Calculated properties

Formula & System & Functional & Remark & Stable charge state across the a-In$_2$O$_3$ band gap [e] \\
\hline
near-interfacial V_O defect containing 2 added H atoms, a-HfO$_2$ on a-In$_2$O$_3$ & 0.6 Å into the amorphous In2O3 from interface 1 & DFT (r2SCAN) & one site in one model; shallow levels aren't counted; the passivant doesn't stay bonded at the defect; includes a wider rearrangement of the stack & 4 \\